r2SCAN + harmonic transition-state theory predicts that B hopping between interstitial positions in intermetallic Ru2Al3 in I4/mmm, #139 (fast-diffusion direction, which lies in the (001) plane, B2H6/H2 atmosphere at 1 bar per gas, dilute-limit model excluding compound formation) (remark: not checked against measurements; beyond the dilute limit, so only a formal value) has a log₁₀ of the permeability Φ (atoms m⁻¹ s⁻¹) at 800 °C of 14.5. PBEsol + harmonic transition-state theory on rescaled r2SCAN geometries and vibrations gives S hopping between interstitial positions in MoN (molybdenum mononitride) in Pnma, #62 (S on the N site with that atom kicked out in the ground state, along the fastest diffusion direction, [010], at 1 bar S2, assuming a dilute solution and no compound formation) (remark: not checked against measurements; the defect's cell may have distorted, which slightly raises its energy; the small cell strains the interstitial, raising its energy; the barrier along one axis is at rougher settings; a lower path may have been missed) a log₁₀ of the permeability Φ (atoms m⁻¹ s⁻¹) at 100 °C of -91.5, a log₁₀ of the permeability Φ (atoms m⁻¹ s⁻¹) at 400 °C of -43.2 and a log₁₀ of the permeability Φ (atoms m⁻¹ s⁻¹) at 800 °C of -20.7.